Computed values

Formula & Space group & Functional & Volume [Å³ per atom] \\
\hline
SrGeF6 & No. 149 & r2SCAN & 15 \\
IrCo2Pt & P4/nmm & MACE-MPA-0 (machine-learned potential) & 13 \\
Ru4Ni & Immm & PBEsol & 13 \\
Sc2AuAg3 & P4mm & r2SCAN & 18 \\